DFT results

optB88-vdW predicts that Mo2PtS6 (space group C2/m, #12) (at a pressure of 6 GPa) has a calculated band gap of 0.00 eV. LDA predicts that Ta2Al2O2BrCl7 (space group P1, #1) (constrained to the Ta2Ga2O2BrCl7 lattice) has a calculated band gap of 0.00 eV. r2SCAN gives SiHBr3 (space group P6_3, #173) (at a pressure of 4 GPa) a calculated band gap of 4.65 eV. B1WC gives SrCdSSe (space group R3m, #160) a calculated band gap of 2.68 eV. PBEsol predicts that Hf2ZrTi3Ge2Si (space group Amm2) has a calculated band gap of 0.00 eV. r2SCAN gives Si3As4 (space group P-43m, #215) (-4.5% uniaxial deformation along [111], cell otherwise fixed) a calculated band gap of 0.42 eV. DD-r2SCANH gives C4HN5 (space group P2_1/c, #14) ((010)-plane biaxial strain: +2.4%, cell clamped out of plane) a calculated band gap of 7.16 eV. GW (G0W0 from PBE) gives Ga2SeS (space group P-3m1, #164) a calculated band gap of 2.19 eV. vdW-DF-cx predicts that CoNi2InSb (space group P3m1, #156) has a calculated band gap of 0.00 eV. HSE03 predicts that pyrite-type PtP2 (space group Pa-3, #205) has a calculated band gap of 1.52 eV. HSE06 gives Ni2SbPO8 (space group Imm2) (remark: doubtful) a calculated band gap of 1.29 eV. HSE06 gives Al4Se4TeS (space group Pmm2, #25) ((100)-plane biaxial strain: +3%, cell clamped out of plane) a calculated band gap of 3.01 eV.